First-principles data

Crystal  Symmetry  Functional  Result
CaCl6Cs2Hg  Fm-3m, #225  r²SCAN+rVV10  frequency of the uppermost Cl NQR line 9.35 MHz
HfO6Ra2Sn  Fm-3m, #225  r²SCAN  frequency of the uppermost O NQR line 1.16 MHz
O6ScSnSr2  Fm-3m, #225  r²SCAN  frequency of the uppermost O NQR line 0.232 MHz
AlF6H8N2Na  Fm-3m, #225  r²SCAN  frequency of the uppermost H NQR line 0.167 MHz; EFG Vzz (F) 6.05 ×10²¹ V/m²; ηQ(F) 0.00
LiTl2ScCl6  Fm-3m  r²SCAN+rVV10  frequency of the uppermost Cl NQR line 4.54 MHz
Fr2I6LuNa  Fm-3m, #225  r²SCAN+rVV10  frequency of the uppermost I NQR line 83.9 MHz
NaBa2ReO6  Fm-3m  r²SCAN  frequency of the uppermost O NQR line 0.043 MHz
Br6Cs2MnPd  Fm-3m, #225  r²SCAN+U+rVV10  frequency of the uppermost Br NQR line 128 MHz
LaCo3Cr4O12  Im-3  r²SCAN+U  frequency of the uppermost O NQR line 1.13 MHz
Cs2SrMnBr6  P-3m1  r²SCAN+U+rVV10  frequency of the uppermost Br NQR line 35.7 MHz
Cl6NaRb2Sb  Fm-3m, #225  r²SCAN+rVV10  frequency of the uppermost Cl NQR line 9.28 MHz
CeO6PdRa2  Fm-3m, #225  r²SCAN  frequency of the uppermost O NQR line 2.03 MHz
CoH6MgNa  F-43m, #216  r²SCAN  frequency of the uppermost H NQR line 0.054 MHz
Ba2CeO6Pa  Fm-3m, #225  r²SCAN  frequency of the uppermost O NQR line 0.627 MHz
AtLiO6Ra2  Fm-3m, #225  r²SCAN  frequency of the uppermost O NQR line 2.66 MHz